Computed values

orthorhombic Au1 Sr2 Zn3 (Fmmm, No. 69) by r²SCAN → average volume per atom 25.1 Å3/atom
orthorhombic Ca4 In1 Sn3 (Pmm2, No. 25) by r²SCAN → average Bader charge of Ca 1.37 e, average Bader charge of In -1.22 e, average Bader charge of Sn -1.42 e
orthorhombic Au1 Rh5 Y6 (Cmmm, No. 65) by r²SCAN → resistivity × MFP, worst axis 15.4 ×10⁻¹⁶ Ω m²
Sc3NpS6 (P21/m) by r²SCAN → theoretical minimum direct energy gap 0.22 eV, bandgap calculated with spin–orbit coupling (SOC) 0.12 eV
tetragonal mercury(II) oxide by r²SCAN → Hg 5d partial density of states at the Fermi level per eV per Hg atom 0.089, O 2p partial density of states at the Fermi level per eV per O atom 0.33
monoclinic Ba7 Bi4 O1 (C2/m, No. 12) by r2SCAN+rVV10 → elastic stiffness constant C11 40.1 GPa, elastic stiffness constant C12 14.5 GPa, elastic stiffness constant C13 13.0 GPa, elastic stiffness constant C22 39.6 GPa, elastic stiffness constant C23 22.8 GPa, elastic stiffness constant C33 35.1 GPa
monoclinic Mo8 W3 (C2/m, No. 12) by r²SCAN → E_f 0.00 eV/atom
C13H12F3IN2 (P-1) by r2SCAN+rVV10 → E_hull 329 meV per atom, E_coh per atom 4.78 eV/atom, crystallographic density D_x 1.95 g/cm³, formation energy per atom including spin-orbit coupling -0.205 eV/atom
tetragonal Cu1 Sn2 Y1 (P4/nmm, No. 129) by r²SCAN → spectral extent of optical hyperbolicity 0.00 eV, mean interband ε″ (800–2500 nm) 42
monoclinic Cu3 S2 Sb1 (C2/m, No. 12) by HSE06 → theoretical VBM–CBM gap 0.00 eV
orthorhombic Au1 Pd3 (Pmmn, No. 59) by r²SCAN → resistivity × MFP, worst axis 14.7 ×10⁻¹⁶ Ω m², spin polarisation of the current -1 %
monoclinic B2 Cu1 O6 Pb2 (P21/c, No. 14) by r²SCAN → m_e*[010] 3.8 m0, conduction-band effective mass at 8° from the c axis 6.0 m0, electron effective mass at 8° from the normal to the bc plane 22 m0